GGA-PBE run on ZrO2 (Ccce), F substituting for O, under +1.5% of biaxial strain in the (110) plane, 12.5% F finished: total magnetization of the cell = 0.990 Bohr magnetons, largest atomic spin magnetic moment = 0.173 Bohr magnetons
LDA run on Ga3As2Sb (P3m1), neutral Ga vacancy (VGa) (site 2 of 6), 36 atoms per supercell (remark: doubtful: the moment doesn't fit the electron count, so bands are partly filled on this k-mesh) finished: total magnetization of the cell = 0.776 Bohr magnetons, largest atomic spin magnetic moment = 0.159 Bohr magnetons
PBE+D3(BJ) run on Sb2Se2Te (R-3m), Si incorporated on the Sb sublattice (SiSb), 1 in every 14 substituted finished: total magnetization of the cell = 0.908 Bohr magnetons, largest atomic spin magnetic moment = 0.106 Bohr magnetons
GGA-PBE run on MgZn3O4 (P3m1), Mn substituting for Zn (site 3 of 3), 1 in 12 finished: total magnetization of the cell = 4.993 Bohr magnetons, largest atomic spin magnetic moment = 4.818 Bohr magnetons
GGA-PBEsol run on manganese monoselenide (R-3m), P incorporated on the Se sublattice (PSe), 1 in every 14 substituted (remark: doubtful) finished: total magnetization of the cell = 0.001 Bohr magnetons, largest atomic spin magnetic moment = 3.914 Bohr magnetons
PBEsol+D3(BJ) run on rubidium chloride (Cmmm), S incorporated on the Cl sublattice (SCl), biaxial ε_∥ = -1.2% on (110), doping level 1/16 finished: total magnetization of the cell = 1 Bohr magnetons, largest atomic spin magnetic moment = 0.848 Bohr magnetons
PBE+D3(BJ) run on AlGaZnO4 (Imma), Ag incorporated on the Zn sublattice (AgZn), 1 in every 4 substituted finished: total magnetization of the cell = 1 Bohr magnetons, largest atomic spin magnetic moment = 0.399 Bohr magnetons
LAK run on Li2NaPS4 (I-4), As incorporated on the S sublattice (AsS), 1 in every 16 substituted finished: total magnetization of the cell = 1 Bohr magnetons, largest atomic spin magnetic moment = 0.376 Bohr magnetons
HSEsol run on In2Al3YN6 (P3m1), O incorporated on the N sublattice (ON) (site 1 of 6), 1 in every 24 substituted (remark: doubtful) finished: total magnetization of the cell = 0.500 Bohr magnetons, largest atomic spin magnetic moment = 0.033 Bohr magnetons
GGA-PBE run on MnZnSe2 (R3m), Cr substituting for Mn (site 2 of 2), 12.5% Cr finished: total magnetization of the cell = 39 Bohr magnetons, largest atomic spin magnetic moment = 4.212 Bohr magnetons
GGA-PBEsol run on ZnCdMg2O4 (Pm), Li incorporated on the Zn sublattice (LiZn), -1% biaxial strain in the (001) plane (indexed on the ordered cell), 1 in 4 (remark: doubtful: the moment doesn't fit the electron count, so bands are partly filled on this k-mesh) finished: total magnetization of the cell = 0.671 Bohr magnetons, largest atomic spin magnetic moment = 0.105 Bohr magnetons
HSE run on Sc2InN3 (P-3m1), Ge substituting for In, under +3% of biaxial strain in the (0001) plane ({111} on the underlying cubic axes), 1 in 4 (remark: doubtful) finished: total magnetization of the cell = 0.500 Bohr magnetons, largest atomic spin magnetic moment = 0.076 Bohr magnetons